First-principles data

tetragonal Nb2Zn (I4/mcm, No. 140)
functional: PET-OMat-S (machine-learned potential)
bulk modulus: 152 GPa

orthorhombic Ru2Ge (Immm, No. 71)
functional: GGA-PBEsol
bulk modulus: 244 GPa

orthorhombic Cs4K2Rb2Se3S (Fmm2, No. 42)
functional: HISS
bulk modulus: 15 GPa

monoclinic InGaSb2 (Cm, No. 8)
functional: GGA-PBEsol
bulk modulus: 46 GPa

TiZr2MoN4 (P3m1)
functional: r²SCAN
remark: doubtful
bulk modulus: 264 GPa

tetragonal Be2PbSiP4 (I-4, No. 82)
functional: GGA-PBEsol
bulk modulus: 82 GPa

cubic HfIrPdIn (F-43m, No. 216)
functional: GGA-PBEsol
bulk modulus: 190 GPa

triclinic Zr3WO8 (P1, No. 1)
functional: PET-MAD-S 1.6 (machine-learned potential)
bulk modulus: 198 GPa

Ge3C5 (P1)
functional: MACE-MPA-0 (machine-learned potential)
bulk modulus: 99 GPa

hexagonal BeCuP (P63mc, No. 186)
functional: GGA-PBEsol
bulk modulus: 88 GPa

rhombohedral Cu2YBiO6 (R3, No. 146)
functional: PET-OMat-S (machine-learned potential)
bulk modulus: 117 GPa

monoclinic Tl2ZrCl4I2 (C2/m, No. 12)
functional: GGA-PBEsol
bulk modulus: 13 GPa

tetragonal Sc2SbSe (P4/mmm, No. 123)
functional: MACE-MPA-0 (machine-learned potential)
bulk modulus: 65 GPa

rhombohedral potassium hexafluoroarsenate (KAsF6) (R-3, No. 148)
functional: GGA-PBEsol
bulk modulus: 3 GPa

NbAlC (P4/nmm)
functional: PET-MAD-S 1.6 (machine-learned potential)
remark: doubtful: the cell is unstable against strain in DFT
bulk modulus: 190 GPa

monoclinic ScClIBr (C2, No. 5)
functional: rVV10
bulk modulus: 14 GPa